Calculated properties

Q: What does ωB97M-V//ωB97X-D3(BJ) give for the gas-phase dissociative ionization e⁻ + Sn(OEt)4 → Sn(OEt)3 + OEt⁺ (rearranged) + 2 e⁻ (remark: not checked against measurements)?
A: The thermodynamic threshold energy at 0 K is 9.45 eV.

Task: estimate the ωB97M-V//ωB97X-D3(BJ) result for the gas-phase dissociative electron attachment e⁻ + FeCpEt(CO)2 → FeCpEt(CO)⁻ (rearranged) + CO (remark: not checked against measurements; the double hybrid and the other functionals disagree).
Answer: thermodynamic threshold energy at 0 K 0.17 eV

Q: What does CCSD(T)//ωB97X-D3(BJ) give for the gas-phase dissociative ionization e⁻ + Co(CO)2(NO)(OH2) → Co(CO)2(NO)⁺ + H2O + 2 e⁻ (remark: not checked against measurements; some of this molecule's thresholds have a large triples correction)?
A: The thermodynamic threshold energy at 0 K is 8.30 eV.

Task: estimate the B2GP-PLYP-D3(BJ)//ωB97X-D3(BJ) result for the gas-phase dissociative electron attachment e⁻ + Y(NH2)(OiPr)2 → Y(OiPr)2 + NH2⁻ (remark: not checked against measurements).
Answer: thermodynamic threshold energy at 0 K 3.32 eV

Q: What does CCSD(T)//ωB97X-D3(BJ) give for the gas-phase dissociative ionization e⁻ + C5Me5H → C10H15 (SMILES [CH2]C1=C(C)C(C)C(C)=C1C) + H⁺ + 2 e⁻ (parent molecule: pentamethylcyclopentadiene)?
A: The thermodynamic threshold energy at 0 K is 17.26 eV.

Task: estimate the B2GP-PLYP-D3(BJ)//ωB97X-D3(BJ) result for the gas-phase ion-pair formation e⁻ + Bi(NMe2) → Bi⁻ + NMe2⁺ (rearranged) + e⁻ (remark: not checked against measurements; a ground state's spin is unsure).
Answer: thermodynamic threshold energy at 0 K 6.30 eV

Task: estimate the CCSD(T)//ωB97X-D3(BJ) result for the reaction SnCl3(NCO)(g) + e⁻ → SnCl3(g) + NCO⁺(g) + 2e⁻ (remark: not checked against measurements).
Answer: thermodynamic threshold energy at 0 K 15.28 eV

Task: estimate the r2SCAN-D4//ωB97X-D3(BJ) result for the gas-phase ion-pair formation e⁻ + SnF(hmds) → Sn(hmds)⁺ + F⁻ + e⁻ (hmds: bis(trimethylsilyl)amido) (remark: not checked against measurements).
Answer: thermodynamic threshold energy at 0 K 7.74 eV